- MoP (space group P-6m2), O trapped at a vacancy of P, O next to 3 Mo, including the vacancy's formation, O taken from O2 gas, removed P referred to the pure element: PBEsol on rescaled r2SCAN geometries (remark: not checked against measurements) solution energy (without zero-point energy) 0.81 eV, solution energy (with zero-point energy from r2SCAN) 0.83 eV
- interstitial O in the near-interface region of the Al2SiO5/GaN(0001) system, 5.4 Å into the GaN from interface 2, the N face, (000-1), of GaN against Al2SiO5, bonded to 4 Ga at charge +2, bonded to 3 Ga at charge -2: HSE06 (remark: one site in one model; includes a wider rearrangement of the stack; the defect moves or rebonds away from this site; this method missed its lab check) effective correlation energy U (charge +1) 0.10 eV, effective correlation energy U (charge 0) 2.01 eV
- one S atom on free-standing monolayer h-BN with a 21.8° tilt boundary of pentagons and heptagons, with B-B bonds, the relaxed defect's two sides differ, and one is called the upper: HSE06-D3(BJ) on r2SCAN+rVV10 geometries (remark: r2SCAN+rVV10 missed the one such barrier measured; bonds of the sheet break open; partly strain, at r2SCAN+rVV10's lattice constant) energy relative to the free atom (at the transition state for passing through) 1.38 eV, energy relative to an adatom on the pristine sheet (at the transition state for passing through) 2.16 eV
- hydroxyl-covered α-Al2O3(1-102) bearing 4.1 bridging and 4.1 terminal OH per nm², C atom (in C3H9Si; bonded to 3 H and Si; one of 3 alike) of reacted SiMe3Cl (split into C3H9Si (on O) and Cl (on Al)), at a coverage of 0.82/nm²: r2SCAN ΔSCF on r2SCAN+rVV10 geometries (remark: its lab check passed, but had no case like this; other products may be lower) core-level C 1s binding energy (from the vacuum level of the adsorbate-free surface, calibrated to one measured line) 289.47 eV